Calculated properties

PdSr$_4$Zn$_3$ (Pmm2), neutral strontium vacancy (next to 4 Pd, 6 Sr and 3 Zn), 32 atoms per supercell by vdW-DF-C09 → density of states within about 0.4 eV of the Fermi level 0.622 states/eV per atom
TiReMoS3Se3 (Cm) by LDA → density of states within about 0.4 eV of the Fermi level 0.202 states/eV per atom, energy of mixing from TiMo2S3Se3 and TiRe2S3Se3 in the Cm structure -27.20 meV/atom